compound & symmetry & expt. & theory & remark & result \\
\hline
L12 USn$_3$ & - & Debye temperature = 195 K (Cu3Au type, calorimetric) & DFT-PBEsol & not the ground state & elastic constant C44 57.27 GPa; Poisson's ratio (Hill average) 0.287; longitudinal speed of sound in a polycrystal 3.606 km/s; transverse speed of sound in a polycrystal 1.970 km/s; elastic Debye temperature 228.6 K \\
PbWO4 & I41/amd & - & SevenNet-0 (machine-learned potential) & - & elastic constant C44 12.90 GPa; Poisson's ratio (Hill average) 0.387; longitudinal speed of sound in a polycrystal 3.568 km/s; transverse speed of sound in a polycrystal 1.535 km/s; elastic Debye temperature 196.4 K \\
BeCuSn$_2$As$_4$ & I$\bar{4}$ & - & PET-MAD-S 1.6 (machine-learned potential) & - & elastic constant C44 42.06 GPa; Poisson's ratio (Hill average) 0.301; longitudinal speed of sound in a polycrystal 4.356 km/s; transverse speed of sound in a polycrystal 2.322 km/s; elastic Debye temperature 271.5 K \\
Nb$_3$Cr$_2$Mo$_4$ & P$\bar{3}$m1 & - & DFT-PBEsol & - & elastic constant C44 114.5 GPa; Poisson's ratio (Hill average) 0.323; longitudinal speed of sound in a polycrystal 6.246 km/s; transverse speed of sound in a polycrystal 3.192 km/s; elastic Debye temperature 430.9 K \\
Cs3TaO4 & I-42m & - & MACE-MPA-0 (machine-learned potential) & - & elastic constant C44 7.31 GPa; Poisson's ratio (Hill average) 0.384; longitudinal speed of sound in a polycrystal 2.654 km/s; transverse speed of sound in a polycrystal 1.152 km/s; elastic Debye temperature 127.5 K \\
WPd$_8$ & I4/mmm & - & EAM (force field) & - & elastic constant C44 60.53 GPa; Poisson's ratio (Hill average) 0.391; longitudinal speed of sound in a polycrystal 4.171 km/s; transverse speed of sound in a polycrystal 1.762 km/s; elastic Debye temperature 239.5 K \\
Mg$_2$Cd$_2$SSe$_3$ & P3m1 & - & MACE-MPA-0 (machine-learned potential) & - & elastic constant C44 13.80 GPa; Poisson's ratio (Hill average) 0.341; longitudinal speed of sound in a polycrystal 3.977 km/s; transverse speed of sound in a polycrystal 1.952 km/s; elastic Debye temperature 215.6 K \\
CoAu$_2$Ga$_2$ & P3m1 & - & DFT (r2SCAN) & doubtful & elastic constant C44 21.27 GPa; Poisson's ratio (Hill average) 0.389; longitudinal speed of sound in a polycrystal 3.435 km/s; transverse speed of sound in a polycrystal 1.463 km/s; elastic Debye temperature 191.8 K \\
Ag$_2$Bi$_2$O$_2$SSe & P4mm & - & SevenNet-l3i5+D3(BJ) (machine-learned potential) & - & elastic constant C44 19.57 GPa; Poisson's ratio (Hill average) 0.363; longitudinal speed of sound in a polycrystal 3.777 km/s; transverse speed of sound in a polycrystal 1.753 km/s; elastic Debye temperature 224.0 K \\
LaCu3Al2 & P6/mmm & - & DFT-PBEsol & - & elastic constant C44 58.99 GPa; Poisson's ratio (Hill average) 0.312; longitudinal speed of sound in a polycrystal 4.949 km/s; transverse speed of sound in a polycrystal 2.589 km/s; elastic Debye temperature 339.0 K \\
Pb5SnS5Se & P3m1 & - & MACE-MPA-0 (machine-learned potential) & - & elastic constant C44 31.59 GPa; Poisson's ratio (Hill average) 0.293; longitudinal speed of sound in a polycrystal 3.288 km/s; transverse speed of sound in a polycrystal 1.778 km/s; elastic Debye temperature 196.0 K \\
Mn$_2$RuGa$_3$ & P4/mmm & - & PET-OMat-S (machine-learned potential) & doubtful: it relaxed to a cell whose proportions differ from the given one's by over 8% & elastic constant C44 52.40 GPa; highest zone-centre vibration of the computed cell 230.2 cm⁻¹; Poisson's ratio (Hill average) 0.394 \\
Hf$_3$ZrFe$_8$ & R3m & - & PET-OMat-S (machine-learned potential) & - & elastic constant C44 61.03 GPa; Poisson's ratio (Hill average) 0.259; longitudinal speed of sound in a polycrystal 4.363 km/s; transverse speed of sound in a polycrystal 2.488 km/s; elastic Debye temperature 340.8 K \\
La$_2$FeGaC & P4/mmm & - & PET-OMat-S (machine-learned potential) & - & elastic constant C44 32.09 GPa; Poisson's ratio (Hill average) 0.286; longitudinal speed of sound in a polycrystal 4.566 km/s; transverse speed of sound in a polycrystal 2.498 km/s; elastic Debye temperature 299.1 K \\
WRu$_3$FeSi$_5$ & P4mm & - & MACE-MPA-0 (machine-learned potential) & - & elastic constant C44 78.72 GPa; Poisson's ratio (Hill average) 0.354; longitudinal speed of sound in a polycrystal 6.721 km/s; transverse speed of sound in a polycrystal 3.193 km/s; elastic Debye temperature 461.0 K \\
ScCdIn$_2$ & P4/mmm & - & MACE-MPA-0 (machine-learned potential) & - & elastic constant C44 33.46 GPa; Poisson's ratio (Hill average) 0.291; longitudinal speed of sound in a polycrystal 3.666 km/s; transverse speed of sound in a polycrystal 1.992 km/s; elastic Debye temperature 233.7 K \\